Calculated properties

Sn2SSeTe2 (P3m1) (-2% biaxial strain in the (0001) plane) was studied in HSEsol, where its near-Fermi-level density of states (DOS, window half-width ≈ 0.2 eV) equals 0.178 states/eV per atom.
intermetallic Zr5In3 (Cmmm, #65) was studied in DFT-HSE06, where its average volume per atom equals 22.2 Å³ per atom.
WFe2Ni (P4/mmm) was studied in DFT-r2SCAN, where its near-Fermi-level density of states (DOS, window half-width ≈ 0.2 eV) equals 0.516 states/eV per atom, its average band velocity magnitude at EF equals 3.676 10⁵ m/s, its spin polarization near EF equals -40.69 % and its maximum spin magnetic moment on a single atom equals 1.726 μ_B.
Within DFT-HSE06, the cesium dysprosium sulfide CsDyS2 (P6_3/mmc, #194) is found to have a calculated band gap of 0.00 eV.